Calculated properties

Zr4NiZn3 [P4/mmm] was studied in SevenNet-0 (machine-learned potential) (remark: without LO-TO splitting), where its top optical phonon equals 182 cm⁻¹.
Within PET-OMat-S (machine-learned potential), CuNi₈ [I4/mmm, tetragonal] (remark: without LO-TO splitting) is found to have a top optical phonon of 265 cm⁻¹.
Zn₆Pd₃La₂ [P-62m, hexagonal] was studied in PET-OMat-S (machine-learned potential) (remark: without LO-TO splitting), where its top optical phonon equals 205 cm⁻¹.
MgZrRuRh [F-43m] was studied in SevenNet-0 (machine-learned potential) (remark: without LO-TO splitting), where its top optical phonon equals 288 cm⁻¹.
Sc2CuGa2 [P4/mbm] was studied in GGA-PBEsol (remark: without LO-TO splitting), where its top optical phonon equals 290 cm⁻¹.
GaPdRhBa₂ [P4/nmm, tetragonal] was studied in GGA-PBEsol (remark: without LO-TO splitting), where its top optical phonon equals 237 cm⁻¹.
Within r²SCAN, CoNb₈ [I4/mmm, tetragonal] (remark: without LO-TO splitting) is found to have a top optical phonon of 227 cm⁻¹.
AlCo₄W [P-3m1, trigonal] was studied in GGA-PBEsol (remark: without LO-TO splitting), where its top optical phonon equals 426 cm⁻¹.
BaTa2O6 [P-31m] was studied in GGA-PBEsol (remark: without LO-TO splitting), where its top optical phonon equals 759 cm⁻¹.
Zn₂CaBaGe₂ [P-3m1, trigonal] was studied in PET-OMAD-S (machine-learned potential) (remark: without LO-TO splitting), where its top optical phonon equals 217 cm⁻¹.
Within GGA-PBEsol, half-Heusler IrTiAs (remark: without LO-TO splitting) is found to have a top optical phonon of 256 cm⁻¹.
Within optPBE-vdW, TiScSi [P4/nmm, tetragonal] (remark: without LO-TO splitting) is found to have a top optical phonon of 314 cm⁻¹.
SrAgCu2 [R3m] was studied in GGA-PBEsol (remark: without LO-TO splitting), where its top optical phonon equals 208 cm⁻¹.
Within GGA-PBEsol, BNbO₄ [F-43m, cubic] (remark: without LO-TO splitting) is found to have a top optical phonon of 1116 cm⁻¹.
Within GGA-PBEsol, PdNbTa [P4/nmm, tetragonal] (remark: without LO-TO splitting) is found to have a top optical phonon of 252 cm⁻¹.
ScCa₂O₃ [Immm, orthorhombic] was studied in MACE-MPA-0 (machine-learned potential) (remark: without LO-TO splitting), where its top optical phonon equals 335 cm⁻¹.
Within PET-MAD-S 1.6 (machine-learned potential), SrZn2F6 [P-31m] (remark: without LO-TO splitting) is found to have a top optical phonon of 447 cm⁻¹.
CuPd₂Mg₆ [P-3m1, trigonal] was studied in PET-MAD-S 1.6 (machine-learned potential) (remark: without LO-TO splitting), where its top optical phonon equals 318 cm⁻¹.
CaMgS2 [Cmcm] was studied in PET-OMat-S (machine-learned potential) (remark: without LO-TO splitting), where its top optical phonon equals 370 cm⁻¹.
SnGe4Se4Te [R3m] was studied in GGA-PBEsol (remark: without LO-TO splitting), where its top optical phonon equals 188 cm⁻¹.
Within GGA-PBEsol, InMgBa₄ [P4/mmm, tetragonal] (remark: without LO-TO splitting) is found to have a top optical phonon of 164 cm⁻¹.
Ni₄PdCo₂ [R-3m, rhombohedral] was studied in EAM (force field) (remark: without LO-TO splitting), where its top optical phonon equals 308 cm⁻¹.
Within MACE-MPA-0 (machine-learned potential), Co2Pd2Ni5 [C2/m] (remark: without LO-TO splitting) is found to have a top optical phonon of 239 cm⁻¹.
Within PET-OMat-S (machine-learned potential), Ni₂PtCo₂ [C2/m, monoclinic] (remark: without LO-TO splitting) is found to have a top optical phonon of 241 cm⁻¹.
Sn₃Ni₃Au [Cm, monoclinic] was studied in GGA-PBEsol (remark: without LO-TO splitting), where its top optical phonon equals 235 cm⁻¹.
RhAgRb₂Cl₆ [Fm-3m, cubic] was studied in GGA-PBEsol (remark: without LO-TO splitting), where its top optical phonon equals 319 cm⁻¹.
In₄Ir₅Fe [P4/mmm, tetragonal] was studied in MACE-MPA-0 (machine-learned potential) (remark: without LO-TO splitting), where its top optical phonon equals 208 cm⁻¹.
Ir₂HfSc [P4/mmm, tetragonal] was studied in GGA-PBEsol (remark: without LO-TO splitting), where its top optical phonon equals 274 cm⁻¹.
Y₃C₂ [R-3m, rhombohedral] was studied in SevenNet-l3i5 (machine-learned potential) (remark: without LO-TO splitting), where its top optical phonon equals 456 cm⁻¹.
Within GGA-PBEsol, Pt₂Ti [Immm, orthorhombic] (remark: without LO-TO splitting) is found to have a top optical phonon of 228 cm⁻¹.
Within SevenNet-0 (machine-learned potential), InGa4N2As3 [R3m] (remark: without LO-TO splitting) is found to have a top optical phonon of 530 cm⁻¹.
Au₂Nb [I4/mmm, tetragonal] was studied in GGA-PBEsol (remark: without LO-TO splitting), where its top optical phonon equals 199 cm⁻¹.